compound & space group & case & method & result \\
\hline
ordered LaAg$_{2}$In$_{0.5}$Ga$_{1.5}$ & P$\bar{4}$m2, #115 & - & r²SCAN & N(E) within ~0.4 eV of E$_{F}$ 0.546 states/eV per atom \\
La6RhSb2 & P31m & neutral N interstitial, 27-atom cell & HISS & N(E) within ~0.4 eV of E$_{F}$ 0.807 states/eV per atom \\
Co2FeAl & Fm-3m & Ag substituting for Co, 6.25% Ag & LDA & N(E) within ~0.4 eV of E$_{F}$ 0.719 states/eV per atom; spin polarization near E$_{F}$ -38.10 %; total spin magnetic moment of the cell 38.37 μ_B; maximum atom-resolved spin moment 2.645 μ_B \\
Pd2CuSn & Fm-3m & - & WC & N(E) within ~0.4 eV of E$_{F}$ 0.411 states/eV per atom \\
Ca$_{5}$InSi$_{2}$ & Fmmm, #69 & neutral In-site vacancy, supercell of 32 atoms & r²SCAN & N(E) within ~0.4 eV of E$_{F}$ 0.507 states/eV per atom \\
Ca$_{2}$ScPd$_{4}$Ge$_{3}$ & P$\bar{4}$m2, #115 & Sb incorporated on the Ge sublattice (8-fold site), 6.67% Sb doping & HSE & N(E) within ~0.4 eV of E$_{F}$ 0.402 states/eV per atom \\
MgLa2Si2 & P4/mbm & neutral Mg vacancy, 30-atom cell & LAK & N(E) within ~0.4 eV of E$_{F}$ 0.405 states/eV per atom \\
RuNi$_{4}$Si$_{10}$ & R$\bar{3}$m, #166 & - & HSE & N(E) within ~0.4 eV of E$_{F}$ 0.191 states/eV per atom \\
La2IrPt3Si4 & P-4m2 & neutral C interstitial, 40-atom cell & r2SCAN-L & N(E) within ~0.4 eV of E$_{F}$ 0.446 states/eV per atom \\
TaIrSi & Pnma, #62 & W incorporated on the Ta sublattice, 1 out of 8 & HSE & N(E) within ~0.4 eV of E$_{F}$ 0.218 states/eV per atom \\
Rh$_{4}$Sn$_{3}$Sb & Pm, #6 & neutral B interstitial, supercell of 32 atoms & r²SCAN & N(E) within ~0.4 eV of E$_{F}$ 0.318 states/eV per atom \\
Pd$_{5}$Ge & C2/m, #12 & - & r²SCAN & N(E) within ~0.4 eV of E$_{F}$ 0.642 states/eV per atom \\
TiV$_{2}$MoN$_{4}$ & P3m1, #156 & neutral vanadium-site vacancy (site 2 of 2), supercell of 32 atoms & r²SCAN & N(E) within ~0.4 eV of E$_{F}$ 0.377 states/eV per atom \\
NbMo2CrN4 & P3m1 & Ta substituting for Nb, 1 in 4 & r²SCAN & N(E) within ~0.4 eV of E$_{F}$ 0.500 states/eV per atom \\
CrPd$_{14}$Ag & P4/mmm, #123 & - & HSE & N(E) within ~0.4 eV of E$_{F}$ 0.599 states/eV per atom; spin polarization near E$_{F}$ -54.63 %; maximum atom-resolved spin moment 3.543 μ_B \\
Sc$_{4}$Pt$_{3}$Ag & R$\bar{3}$m, #166 & Ta incorporated on the Sc sublattice (8-fold site), 1 out of 16 & HSE & N(E) within ~0.4 eV of E$_{F}$ 0.500 states/eV per atom \\
W$_{2}$TiMoTe$_{8}$ & Pmm2, #25 & neutral Cu interstitial, supercell of 24 atoms & rev-vdW-DF2 & N(E) within ~0.4 eV of E$_{F}$ 0.327 states/eV per atom \\
Ti3Ni4 & R-3 & Zr substituting for Ni (8-fold site), 6.25% Zr & GGA-PBEsol & N(E) within ~0.4 eV of E$_{F}$ 0.953 states/eV per atom \\
Zr$_{3}$InC & Cmcm, #63 & Sn incorporated on the In sublattice, 1 out of 6 & WC & N(E) within ~0.4 eV of E$_{F}$ 0.673 states/eV per atom \\
NbW$_{3}$S$_{7}$Te & P3m1, #156 & neutral interstitial Nb, supercell of 36 atoms & r2SCAN+SOC & N(E) within ~0.4 eV of E$_{F}$ 0.340 states/eV per atom \\
MnFe4Ni15 & P4/mmm & - & WC & N(E) within ~0.4 eV of E$_{F}$ 0.800 states/eV per atom; spin polarization near E$_{F}$ -46.89 %; maximum atom-resolved spin moment 3.221 μ_B \\
Zr$_{3}$GeSi & C2/m, #12 & neutral Zr-site vacancy (next to 2 Ge and 2 Si), supercell of 30 atoms & GGA-PBEsol & N(E) within ~0.4 eV of E$_{F}$ 0.675 states/eV per atom \\
ScTiMn$_{4}$ & F$\bar{4}$3m, #216 & neutral antisite Ti on the Sc sublattice, supercell of 24 atoms & AM05 & N(E) within ~0.4 eV of E$_{F}$ 1.258 states/eV per atom; spin polarization near E$_{F}$ 26.92 %; total spin magnetic moment of the cell 8.846 μ_B; maximum atom-resolved spin moment 0.689 μ_B \\
Ti$_{3}$Pt & Pm$\bar{3}$n, #223 & - & HSE03 & N(E) within ~0.4 eV of E$_{F}$ 0.963 states/eV per atom \\
Ti$_{4}$V$_{2}$C$_{3}$N$_{3}$ & P4mm, #99 & neutral Ti-site vacancy (site 2 of 4), supercell of 48 atoms & r2SCAN+D3(BJ)-ATM & N(E) within ~0.4 eV of E$_{F}$ 0.392 states/eV per atom \\
Mg$_{2}$Sc$_{2}$Co & I4/mmm, #139 & - & r²SCAN & N(E) within ~0.4 eV of E$_{F}$ 0.408 states/eV per atom; spin polarization near E$_{F}$ 19.32 %; maximum atom-resolved spin moment 1.451 μ_B \\
LaNiCu$_{2}$ & P6$_{3}$/mmc, #194 & Y incorporated on the La sublattice, 12.5% Y doping & optPBE-vdW & N(E) within ~0.4 eV of E$_{F}$ 0.733 states/eV per atom \\
IrB & P6$_{3}$/mmc, #194 & neutral Ir-site vacancy, supercell of 32 atoms & TASK & N(E) within ~0.4 eV of E$_{F}$ 0.176 states/eV per atom \\
BaCuSi & P$\bar{6}$m2, #187 & Pd incorporated on the Cu sublattice, 1 out of 12 & HSE & N(E) within ~0.4 eV of E$_{F}$ 0.586 states/eV per atom \\
ordered FeTe$_{0.5}$Se$_{0.5}$S & Pm, #6 & - & r²SCAN & N(E) within ~0.4 eV of E$_{F}$ 0.321 states/eV per atom; ΔH$_{mix}$ relative to FeSeS (P2/m) and FeTeS (P2/m) 13.42 meV/atom \\
Sc5SiTe5 & P-1 & neutral Sc vacancy (site 2 of 3), 33-atom cell & r²SCAN & N(E) within ~0.4 eV of E$_{F}$ 0.167 states/eV per atom \\
TiVMoCo & P4mm & Cu substituting for Co, 1 in 8 & r2SCAN+rVV10 & N(E) within ~0.4 eV of E$_{F}$ 0.898 states/eV per atom \\